[rigid-ion Morse (force field)] ordered Mg0.75Zn0.25SiO3 [#5]: volume = 11.1 Å³/atom